Computed values

rutile O2Ti was studied in DFT (r2SCAN), where its wavenumber of the lowest-lying optical phonon at the Brillouin zone centre (negative if imaginary) equals 76.82 1/cm.

Within DFT (r2SCAN), L12 Ir3Ti (under biaxial strain of -1% in the (001) plane) is found to have a wavenumber of the lowest-lying optical phonon at the Brillouin zone centre (negative if imaginary) of 130.0 1/cm.

SrMgLa2 (Fm-3m) was studied in DFT (PBEsol), where its wavenumber of the lowest-lying optical phonon at the Brillouin zone centre (negative if imaginary) equals 88.83 1/cm, its dimensionless electron–phonon coupling λ_el-ph equals 0.822 and its 300 K electron mean free path equals 1.731 nm.

tetragonal N5Nb4 (I4/m) ([100] axis strained uniaxially by +0.75%) was studied in MACE-MPA-0 (machine-learned potential), where its wavenumber of the lowest-lying optical phonon at the Brillouin zone centre (negative if imaginary) equals 86.93 1/cm.

orthorhombic NbNi3 (Pmmn) ([010] axis strained uniaxially by +2%) was studied in hybrid DFT (HSE06), where its wavenumber of the lowest-lying optical phonon at the Brillouin zone centre (negative if imaginary) equals 138.2 1/cm.

Within DFT (PBEsol), trigonal InPd9Sb2 (P-3m1) (+4.5% shear, axes [0001] and [1-100]) is found to have a wavenumber of the lowest-lying optical phonon at the Brillouin zone centre (negative if imaginary) of 26.66 1/cm.

Within GFN1-xTB (tight binding), NbWSe4 (P2/m) is found to have a wavenumber of the lowest-lying optical phonon at the Brillouin zone centre (negative if imaginary) of -126.1 1/cm.

Within DFT (r2SCAN), Al4As3Sb (Pmm2) is found to have a wavenumber of the lowest-lying optical phonon at the Brillouin zone centre (negative if imaginary) of 73.42 1/cm, a lattice thermal conductivity (κ_xx + κ_yy + κ_zz)/3 at room temperature of 51.28 W m⁻¹ K⁻¹ and an average κ_L at room temperature (isotopically pure) of 52.14 W m⁻¹ K⁻¹.